Simulation summary

Crystal  Space group  Functional  Result
SrCaZn2Bi4  I4mm  r²SCAN+rVV10  electric field gradient Vzz at Sr 0.91 ×10²¹ V/m²; (Vxx − Vyy)/Vzz at the Sr site 0.00; magnitude of the Sr quadrupole coupling constant 6.70 MHz; maximum strontium nuclear quadrupole resonance (NQR) frequency 1.12 MHz; electric field gradient Vzz at Ca 0.36 ×10²¹ V/m²; (Vxx − Vyy)/Vzz at the Ca site 0.00
tetragonal Cr5VGe2  P-4m2  r2SCAN  electric field gradient Vzz at V 0.64 ×10²¹ V/m²; (Vxx − Vyy)/Vzz at the V site 0.00; magnitude of the V quadrupole coupling constant 0.810 MHz; maximum vanadium nuclear quadrupole resonance (NQR) frequency 0.174 MHz; electric field gradient Vzz at Ge -0.81 ×10²¹ V/m²; (Vxx − Vyy)/Vzz at the Ge site 0.60
orthorhombic RhNi5Co2  Pbam  r2SCAN  electric field gradient Vzz at Co -3.06 ×10²¹ V/m²; (Vxx − Vyy)/Vzz at the Co site 0.85; magnitude of the Co quadrupole coupling constant 31.1 MHz; maximum cobalt nuclear quadrupole resonance (NQR) frequency 6.14 MHz; electric field gradient Vzz at Rh -1.41 ×10²¹ V/m²; (Vxx − Vyy)/Vzz at the Rh site 0.50
tetragonal RuFeHf2  P4/mmm  r2SCAN  electric field gradient Vzz at Hf 6.09 ×10²¹ V/m²; (Vxx − Vyy)/Vzz at the Hf site 0.91; magnitude of the Hf quadrupole coupling constant 497 MHz; maximum hafnium nuclear quadrupole resonance (NQR) frequency 96.9 MHz; electric field gradient Vzz at Fe -0.02 ×10²¹ V/m²
orthorhombic GaY4Si3  Pmm2  r2SCAN  electric field gradient Vzz at Ga -4.62 ×10²¹ V/m²; (Vxx − Vyy)/Vzz at the Ga site 0.73; magnitude of the Ga quadrupole coupling constant 19.1 MHz; maximum gallium nuclear quadrupole resonance (NQR) frequency 10.4 MHz
MgV4Rh5  P4/mmm  r2SCAN  electric field gradient Vzz at Mg -0.25 ×10²¹ V/m²; (Vxx − Vyy)/Vzz at the Mg site 0.00; magnitude of the Mg quadrupole coupling constant 1.18 MHz; maximum magnesium nuclear quadrupole resonance (NQR) frequency 0.354 MHz
orthorhombic TiK2SeS2  Cmcm  r²SCAN+rVV10  electric field gradient Vzz at K 1.51 ×10²¹ V/m²; (Vxx − Vyy)/Vzz at the K site 0.96; magnitude of the K quadrupole coupling constant 2.20 MHz; maximum potassium nuclear quadrupole resonance (NQR) frequency 1.26 MHz; electric field gradient Vzz at Ti 2.17 ×10²¹ V/m²; (Vxx − Vyy)/Vzz at the Ti site 0.72
monoclinic EuLaBr4  C2/c  r²SCAN+rVV10  electric field gradient Vzz at La -8.03 ×10²¹ V/m²; (Vxx − Vyy)/Vzz at the La site 0.54; magnitude of the La quadrupole coupling constant 40.0 MHz; maximum lanthanum nuclear quadrupole resonance (NQR) frequency 8.32 MHz; electric field gradient Vzz at Eu 4.09 ×10²¹ V/m²; (Vxx − Vyy)/Vzz at the Eu site 0.85